compound & case & theory & remark & mean Cl-Ir ICOHP (added Cl bonded to 3 Ir, in an fcc hollow) [eV] & mean Cl-Ir bond order ICOBI (added Cl bonded to 3 Ir, in an fcc hollow) \\
\hline
iridium (111) surface, bare before adsorption, with 5.2 × 10¹⁴ Cl atoms/cm² adsorbed & simulation cell with a 0.76 nm² cross-section parallel to the surface & r2SCAN+rVV10 & from a provisional projection & -1.64 & 0.24 \\